Crystal & Symmetry & Case & Method & Remark & Substitution energy [eV] \\
\hline
tetragonal intermetallic Hf$_2$PdCu & #123 & scandium replacing hafnium, 1 in 16 & r²SCAN & - & -0.45 \\
Yb2Pd2In & P4/mbm & Mg substituting for In, 1 in 6 & PET-OMat-S (machine-learned potential) & doubtful: it relaxed to a cell whose proportions differ from the given one's by over 8% & 0.34 \\
HfTe3 & P21/m & S substituting for Te (site 1 of 3), 1 in 24 & rVV10 & - & -0.84 \\
monoclinic Mg$_2$Cd$_5$STe$_6$ & #8 & selenium replacing tellurium (site 5 of 6), 1 in 12 & GGA-PBEsol & - & -0.43 \\
Ta2WMoS8 & P-6m2 & Sb substituting for W, 1 in 4 & r2SCAN+D3(BJ) & - & 4.92 \\
tetragonal intermetallic CaCuBi$_2$ & #129 & tin replacing bismuth (8-fold site), 1 in 16 & GGA-PBEsol & - & 0.10 \\
rhombohedral manganese chromium gallium sulfide Mn$_2$Cr$_3$GaS$_8$ & #166 & copper replacing manganese, 1 in 4 & r²SCAN & - & 1.81 \\
wurtzite ZnTe & - & magnesium replacing zinc, 1 in 18 & r2SCAN+SOC & doubtful: it includes the strain energy of another functional's geometry & -0.88 \\
monoclinic intermetallic Ru$_5$PdGa$_6$ & #12 & lead replacing gallium (next to 6 Ga, 1 Pd and 7 Ru), 1 in 12 & HSE06 & - & 2.18 \\
Ti$_2$AlC MAX phase & #194 & germanium replacing carbon, 1 in 8 & PET-MAD-S 1.6 (machine-learned potential) & - & 4.20 \\
MoPt2-type WPt$_2$ & - & tin replacing platinum, 1 in 18 & HSE06 & - & 1.96 \\
hexagonal GaTe & P63/mmc & Ge substituting for Te, 1 in 16 & HSE06+D3(BJ) & doubtful: it includes the strain energy of another functional's geometry & 1.96 \\